Computed values

r²SCAN+rVV10 run on CsLaIn4I8 [I-4] finished: calculated VBM–CBM gap = 2.2 eV
DD-RSH-CAM with spin-orbit coupling run on RbVCl₆ [C2/c] finished: calculated VBM–CBM gap = 2.8 eV
DFT-r2SCAN run on NiPt₇Si₈ [Pm] finished: calculated VBM–CBM gap = 0.0 eV
DFT-HSE06 run on MoRe₂B₆ [R-3m] finished: calculated VBM–CBM gap = 0.0 eV
DFT-r2SCAN run on Hf₃C₂N [C2/m] finished: calculated VBM–CBM gap = 0.0 eV
DFT-HSE06 run on silicon(IV) oxide [P6/mcc] finished: calculated VBM–CBM gap = 7.3 eV [lab value: SiO2 (quartz, P3121): band gap = 9.0 eV (approximate)]
DFT-r2SCAN run on RuOs₂B₆ [Pmmn] finished: calculated VBM–CBM gap = 0.0 eV
DD-RSH-CAM with spin-orbit coupling run on HgAsP₃ [P3m1] finished: calculated VBM–CBM gap = 0.6 eV
DFT-HSE06 run on MgPa₂O₆ [P-3m1] finished: calculated VBM–CBM gap = 4.7 eV
DFT-HSE06 run on AlMoO₄ [C2/m] finished: calculated VBM–CBM gap = 2.2 eV
DFT-HSE06 run on K₅Na₂LiSi₈ [P2₁] finished: calculated VBM–CBM gap = 2.0 eV
DFT-HSE06 run on KCaVO4 [P21/c] finished: calculated VBM–CBM gap = 5.6 eV